Cd2PI (#160) by DFT-PBEsol -> energy of formation -0.26 eV per atom
CdPbSeTe (#160) by HSE06@PBE -> calculated smallest direct gap 1.231 eV
In5GaN6 (Pmm2), S substituting for N (site 2 of 4), 1 in 12 by PBE+D3(BJ) -> calculated gap between filled and empty levels 0.000 eV
Al3PAs2 (#156) by DFT-PBE -> lowest optical phonon at the zone centre (negative if imaginary) 68.10 cm⁻¹
AlCuAg2 (#8), (010) facet, 8.9 Å film by DFT (LDA) -> work function 4.09 eV
BiAgSCl2 (#63), substitutional Sn on the Bi site (Sn_Bi), 1 in 6 by r2SCAN+D3(BJ) -> calculated widest gap near the Fermi level 1.361 eV, calculated gap between filled and empty levels 0.000 eV
MoHfSi2C4 (#156), substitutional W on the Mo site (W_Mo), 1 in 4 by DFT-PBE -> density of states within about 0.4 eV of the Fermi level 0.267 states/eV per atom
AlGaO3 (#161), (11-20) facet, 7.3 Å film by DFT-PBE -> ionization potential 7.04 eV
rock-salt sodium fluoride (#225), (001) facet, 4.7 Å film by rSCAN -> electron affinity 0.87 eV
Ni2Pd3PtSi3 (#38) by PW91 (remark: doubtful: it includes the strain energy of another functional's geometry) -> energy of formation -0.62 eV per atom
SnAgNa2 (#194), (10-10) facet, 12.6 Å film by PET-OMAD-S (machine-learned potential) -> surface energy 0.62 J/m²
Ti2N2O (#36), (110) facet, 10.3 Å film by SevenNet-0 (machine-learned potential) -> surface energy 0.91 J/m²
Rh (Fm-3m), (001) surface, 11.5 Å film by PW91 (remark: doubtful: it includes the strain energy of another functional's geometry) -> surface energy 2.30 J/m²
rhombohedral bismuth ferrite (#161), neutral Bi antisite on the Fe site (Bi_Fe), 30-atom cell by r2SCAN+rVV10 -> net spin moment of the cell 5 μB, largest spin moment on one atom 3.765 μB
bct indium, (001) facet, 13.6 Å film by DFT-PBEsol -> density of states within about 0.2 eV of the Fermi level 0.435 states/eV per atom
Hf2CN (#6), substitutional vanadium on the Hf site (site 1 of 6), 16.7% V by DFT-PBEsol -> density of states within about 0.4 eV of the Fermi level 0.313 states/eV per atom
ordered W0.5Mo0.5 (#65), (100) facet, 6.3 Å film by DFT-PBEsol -> work function 4.10 eV
ordered Sn0.5Ge0.25Si0.25 (#160) by TPSS -> density of states within about 0.4 eV of the Fermi level 0.183 states/eV per atom
Ni5Pt3Si8 (#6), neutral vacant Si site (Va_Si) (site 1 of 8), 32-atom cell, from the pure elements by DFT-r2SCAN (remark: doubtful: it includes the strain energy of another functional's geometry) -> defect formation energy 1.32 eV
Cd2BaP2 (#164), (11-20) facet, 6.7 Å film by DFT-r2SCAN -> electron affinity 3.11 eV
3C-silicon carbide by DFT-HSE06 -> calculated band gap 2.51 eV [lab value: band gap 2.3 eV (β, sphalerite, 298 K)]
AlNiReLu (#216) by DFT-PBEsol -> energy of formation -0.03 eV per atom
Sn3Cd2O8 (#12), (110) facet, 10.9 Å film by PBE0@PBE -> calculated smallest direct gap 3.361 eV
In2B3N5 (#44), substitutional C on the N site (C_N) (site 1 of 3), 20% C by DFT-r2SCAN -> lattice constant a 2.835 Å, lattice constant b 14.26 Å, lattice constant c 4.526 Å, mean distance from the doped site to its 3 nearest neighbours 1.770 Å, change in volume per atom 1.585 %